DFT results

We ran HISS on H in an interstitial position adjacent to substitutional C on the O site in monoclinic hafnia (space group P2₁/c, monoclinic) (O site in a shell of 3 Hf, mean radius 2.08 Å, charge states +1 and 0 with net moments of 0 μB and 1 μB respectively) (remark: it has rearranged away from the named sites; a lower electronic state was found; one charge is never the lowest (negative U); the carrier changes its orbital on the way; one vibration describes it poorly; from an extrapolated curve; such barriers missed their lab check, and real ones can be far lower) and found that its classical capture barrier from the configuration-coordinate curves (electron capture at charge +1) is 0.18 eV and its Marcus capture barrier (electron capture at charge +1) is 0.01 eV.

We ran HISS on substitutional Hf on the Si site in β-silicon nitride (space group P6₃/m, hexagonal) (μ_tot(q = -1) = 1 μB, μ_tot(q = -2) = 0 μB) (remark: such barriers missed their lab check, and real ones can be far lower) and found that its classical capture barrier from the configuration-coordinate curves (electron capture at charge -1) is 0.05 eV and its Marcus capture barrier (electron capture at charge -1) is 0.06 eV.